Simulation summary

Rh(111) on SiO2(110) (rutile structure) by r²SCAN+rVV10 (remark: this method failed a lab check: a work of adhesion's change between two substrates) -> ideal work of separation (W_sep) 1.15 J m⁻², metal–substrate work of adhesion Wa (not exceeding 2σ_metal) 1.15 J m⁻², Young contact angle θY 125 degrees
hexagonal MnAs (10-11) grown on orthorhombic Zr₃AlN (001) by r²SCAN+rVV10 -> separation work 2.72 J m⁻², shortest nearest-neighbour distance across the interface 2.50 Å, work function difference (MnAs minus Zr₃AlN) 1.35 eV
orthorhombic Ag₃Sn (001) grown on SnSe (100) [Pnma] by r²SCAN+rVV10 (remark: this method failed a lab check: work of separation) -> separation work 0.68 J m⁻²
tetragonal TiAl₃ (112) grown on cubic HfC (100) by r²SCAN+rVV10 -> separation work 2.40 J m⁻², shortest nearest-neighbour distance across the interface 2.06 Å, work function difference (TiAl₃ minus HfC) 0.24 eV
tetragonal AlInAs₂ (001) [zincblende (100)] grown on monoclinic Li₃TaO₄ (001) by r²SCAN+rVV10 -> separation work 0.85 J m⁻², shortest nearest-neighbour distance across the interface 2.15 Å, interface dipole potential step ΔV 0.56 eV
F-43m BP(110) on F-43m ScNiBi(110) by r²SCAN+rVV10 -> separation work 2.06 J m⁻², shortest nearest-neighbour distance across the interface 2.16 Å, interface dipole potential step ΔV 1.48 eV
orthorhombic LaRh (010) grown on rhombohedral Ba₂NF (10-14) by r²SCAN+rVV10 (remark: this method failed a lab check: work of separation) -> separation work 1.26 J m⁻²
cubic Nb₃Al₂C (110) grown on cubic HfO₂ (110) by r²SCAN+rVV10 (remark: this method failed a lab check: work of separation) -> separation work 2.20 J m⁻²